Ar on Ru's site near Ru on Al's site in cubic AlRu (space group Pm-3m, cubic) was studied in r2SCAN (remark: it's magnetic in only some functionals), where its Ar offset from the closest perfect-lattice Ru site equals 0.27 Å.